{"formula": "ZnBeS₂", "sg": "Pna2₁", "case": "(100) face, 12.4-Å-thick slab", "xc": "PBEsol", "electron affinity (EA) [eV]": 3.08}
{"formula": "AlCuRh₁₄", "sg": "P4/mmm", "case": "neutral missing Rh atom (VRh) (site 2 of 5), simulation box of 32 atoms", "xc": "r2SCAN", "average nearest-neighbor outward relaxation at the defect site [angstrom]": -0.038, "maximum host-atom displacement [angstrom]": 0.049}